Compound, Space group, System, Functional, Remark, Result, experiment
intermetallic CoCuIn, P3m1, -, SevenNet-l3i5 (machine-learned potential), -, elastic constant C11 174.1 GPa; elastic constant C12 113.5 GPa; elastic constant C13 75.90 GPa; elastic constant C33 173.8 GPa; elastic constant C44 10.69 GPa, -
InAlAsSb, R3m, at the lattice parameters of GaAlAsSb, PET-OMAD-S (machine-learned potential), without LO-TO splitting, top optical phonon 383 cm-1, -
SrHfO3, Imma, -, GGA-PBE, -, volume 14.0 Å³/atom, -
SnSi5C6, P3m1, +1.6% uniaxial strain along [0001], PBE0@PBE, -, calculated band gap 2.23 eV, -
rock-salt silver monochloride, -, "(111) biaxial strain, ε∥ = +2.4%, ε⊥ = 0", GGA-PBEsol, -, "energy relative to the unstrained cell 7.554 meV/atom; mean in-plane stress, positive in tension 2.502 GPa", -
SnSSe, P63mc, -, PBE+D3(BJ), -, volume 22.9 Å³/atom, -
orthorhombic indium(II) sulfide, Pnnm, +1.5% [100]/[001] shear strain, DFT-LDA, -, calculated band gap 0.76 eV, "unstrained InS (orthorhombic, Pnnm): band gap 1.9 eV"
TiSiO4, Pmc21, -, MACE-MPA-0 (machine-learned potential), -, shear modulus (Hill average) 19.95 GPa; Young's modulus (Hill average) 39.93 GPa; Poisson's ratio (Hill average) 0.001; longitudinal speed of sound in a polycrystal 4.309 km/s; transverse speed of sound in a polycrystal 3.046 km/s; elastic Debye temperature 375.1 K, -
cadmium zinc oxide (CdZn3O4), Cm, -, vdW-DF2, -, hole mass (harmonic mean over directions) 0.326 m_e, -
intermetallic MnPtNi6, Fm-3m, -, SevenNet-0 (machine-learned potential), -, energy of formation -0.06 eV/atom, -
Hf3Si3N8, R3, -, PBE0@PBE, -, calculated smallest direct gap 4.772 eV, -
wurtzite gallium mononitride, -, -, GGA-PBE, -, bulk modulus 170 GPa, bulk modulus 188 GPa (hexagonal)